r2SCAN+D3(BJ) predicts that CrB-type NbB in Cmcm (-1.6% biaxial strain in the (001) plane) has an electronic density of states near the Fermi level (within about 0.2 eV) of 0.213 states/eV per atom, a mean carrier speed at the Fermi energy of 6.360 10⁵ m/s, an energy relative to the unstrained structure of 11.54 meV per atom and a mean in-plane normal stress in the tension-positive convention of -10.55 GPa. TM predicts that InZnAsSe in R3m, No. 160 ((0001) biaxial strain, ε = -1%) has an energy relative to the unstrained structure of 1.895 meV per atom and a mean in-plane normal stress in the tension-positive convention of -1.190 GPa.